Computed values

Hf3ZrO8 [#38], Vac_O^{0} (site 5 of 6), 24-atom simulation cell, with respect to the elemental phases | MACE-MPA-0 (machine-learned potential) | formation energy E_f: 5.87 eV
Zr2CSe(11-20) slab [#166], 6.9 Å thick | GGA-PBE (remark: doubtful: it includes the strain energy of another functional's geometry) | E_surf: 1.78 J/m2